{"compound": "BiAuCa", "space_group": "P6₃mc, No. 186", "system": "+1.5% equibiaxial strain in (0001)", "method": "DFT (PBEsol)", "reflectance at 589 nm [%]": 54.46, "index of refraction n for 589 nm light": 4.554, "optical constant k at λ = 589 nm": 3.026, "index of refraction n for 193 nm light": 0.999, "optical constant k at λ = 193 nm": 2.020}